orthorhombic perovskite CdSnO3: calculated and measured properties

Transverse speed of sound. Calculations give 3.29 km/s with r2SCAN. Experiment gives 3.38 km/s (perovskite structure, polycrystal).

Density. Calculations give 7.88 g/cm³ with HSEsol, 7.31 g/cm³ with PBE, 7.65 g/cm³ with r2SCAN, 7.68 g/cm³ with HSE06, 7.676 g/cm³ with PBEsol and 7.72 g/cm³ with r²SCAN+rVV10. Measurements give 7.615 g/cm³ (perovskite type, X-ray cell volume).

Longitudinal speed of sound. Calculations give 6.22 km/s with r2SCAN. Experiment gives 6.33 km/s (perovskite structure, polycrystal).